Calculated properties

With r2SCAN+rVV10, we obtain for tetragonal (P42/nmc) Hf0.5Zr0.5O2 with Ti on 3.12% of the cation sites (stress-free, one quasi-random Zr16Hf15TiO64 cell) an effective coordination number of Ti of 4.1, a mean bond length of Ti of 1.880 Å, an effective coordination number of Hf of 6.6, a mean bond length of Hf of 2.137 Å, an effective coordination number of Zr of 6.7 and a mean bond length of Zr of 2.152 Å.
Calculations on gaseous [(LiCl)2]⁻ (doublet, rearranged, anion of: lithium chloride dimer) with ωB97X-D3(BJ) (remark: the ion is at best metastable) yield a Li-Li distance of 3.893 Å and a shortest Li-Cl distance of 2.114 Å.
With r2SCAN+rVV10//rev-vdW-DF2, we obtain for the dissociation step cyclo[CH2CHCHCHCHCH]_ads → C6H6_ads + H_ads on the Ru(0001) slab (remark: the same calculation in rev-vdW-DF2 missed its lab check) an activation barrier from the adsorbed reactant of 0.51 eV.
With PBEsol, we obtain for Sn_Cu at the (101)[010] symmetric tilt grain boundary in θ-CuAl2 (1 solute atom per 0.92 nm²) (remark: not checked against measurements; a lower structure of the clean boundary exists) a segregation energy from a substitutional site in bulk CuAl2 (negative if bound) (most stable site) of -0.27 eV.
Calculations on rutile TiO2 with 2 La for Ti and 2 Cl for O in 8 formula units (lowest arrangement found, stress-free, space group P1, the ideal rutile cell's axes a ≤ b) with LDA (remark: the same calculation in r2SCAN+rVV10 missed its lab check; the rutile cell is probably only metastable; the rutile cell is partly reconstructed; undoped rutile TiO2 comes out much too soft) yield a soft-mode frequency along a of 161 cm-1, a soft-mode frequency along b of 161 cm-1, a soft-mode frequency along c of 209 cm-1, a soft-mode share of the ionic permittivity along a of 0.12, a soft-mode share of the ionic permittivity along b of 0.14 and a soft-mode share of the ionic permittivity along c of 0.20.
Calculations on an In atom (bonded to 6 O at 2.13 to 2.44 Å) in non-crystalline In-Ga oxide of metal composition In:Ga = 2:1 (quenched, defect-free, sample ID 1) with HSE06 on r2SCAN geometries (remark: such values missed their lab check, which had only other elements; a learned potential made the glass) yield a quadrupole coupling C_Q of ¹¹⁵In of 200 MHz.
Calculations on the reaction BCl3(g) → BCl2* + Cl* (dissociative adsorption) at the two atoms of one dimer (bare Ge and bare Ge) on otherwise H-covered Si(001)-2×1 (2.36 nm² cell) with r2SCAN+rVV10 yield a zero-point correction to the reaction energy (from the separated reactants to the product) of 0.02 eV.
With LAK on r2SCAN geometries, we obtain for an O atom (bonded to 2 In, 1 Ga and 1 Zn; 3.49 Å from the defect) at interstitial H (charge +1; as a hydroxyl; nearest metals Ga at 2.4 Å, In at 2.6 Å, In at 2.8 Å, Zn at 2.9 Å and Ga at 3.1 Å) in amorphous InGaZnO4 (cooled at 270 K/ps) (remark: such values missed their lab check; a learned potential made the glass) a quadrupole coupling C_Q of ¹⁷O of 2.84 MHz.
Calculations on a carbon interstitial (C_i) in alpha-GeSe with DD-RSH-CAM (remark: a charge may not be stable; a lower state may be missing; this method missed its lab check) yield a transition level above valence band (+2/+1) of 0.26 eV and a transition level below conduction band (+2/+1) of 1.03 eV.
With HSE06, we obtain for a substitutional magnesium dopant (Mg_Si) in diamond cubic Si in Fd-3m, No. 227 (remark: this charge state isn't settled) a distance from the Mg atom to its nearest neighbour, Si (charge +1) of 2.51 Å, a displacement of the Mg atom from the lattice site (charge +1) of 0.09 Å, a distance from the Mg atom to its nearest neighbour, Si (charge 0) of 2.48 Å, a displacement of the Mg atom from the lattice site (charge 0) of 0.12 Å, a distance from the Mg atom to its nearest neighbour, Si (charge -1) of 2.47 Å and a displacement of the Mg atom from the lattice site (charge -1) of 0.12 Å.
With r²SCAN, we obtain for an O atom (bonded to 2 In and 1 Ga at 1.84 to 2.16 Å) in amorphous In-Ga-Zn oxide (In:Ga:Zn = 2:1:1) (defect-free, quenched sample 2) (remark: such values missed their lab check; a learned potential made the glass) a quadrupole coupling C_Q of ¹⁷O of 5.12 MHz and a field-gradient asymmetry η of 0.79.
Calculations on a Ru atom (bonded to 7 C, and to 3 W of the surface) of intact adsorbed (2,4-dimethylpentadienyl)(ethylcyclopentadienyl)ruthenium on bare (110)-oriented tungsten surface (adsorbate coverage of 0.88 per nm²) with RPBE ΔSCF on r2SCAN+rVV10 geometries (remark: its lab check passed, but had no case like this; partly dissociated, with a bond stretched by over 18%; its calibration, in a metal, may not carry over; less sure for a transition metal in a compound) yield a core-level Ru 3d5/2 binding energy (from the Fermi level, calibrated to one measured line) of 280.05 eV.
Calculations on a random distribution of nitrogen vacancies in cubic HfN in Fm-3m, No. 225 (concentration 12% on the nitrogen sublattice, 5.8 per 100 sites overall) with PBEsol yield a density of 14.0 g/cm³ and a volume change from the perfect crystal with as many sites (uncertain by 0.5 points or more) of -0.2 %.
With a collision-limit estimate on PBE0-D3(BJ), we obtain for the gas-phase reaction S(NEt2)2 → S(NEt2) + NEt2 (remark: not checked against measurements) a log10 of an upper bound on the high-pressure rate constant in s⁻¹ (200 °C) of 0.1, a log10 of an upper bound on the high-pressure rate constant in s⁻¹ (300 °C) of 3.6 and a log10 of an upper bound on the high-pressure rate constant in s⁻¹ (400 °C) of 6.1.
Calculations on oxygen-site phosphorus (P_O) in tetragonal HfSiO4 in I41/amd, No. 141 (chemical potentials referenced to the elemental phases) with HSE06 (remark: an unsure finite-size correction; not checked against measurements) yield a formation energy with Fermi level at valence band top (charge +5) of -6.02 eV.
With r2SCAN-D4//ωB97X-D3(BJ), we obtain for gaseous Si5H12 (name: neopentasilane) (remark: not checked against measurements) an adiabatic electron affinity of 0.38 eV and an anion vertical detachment energy of 1.54 eV.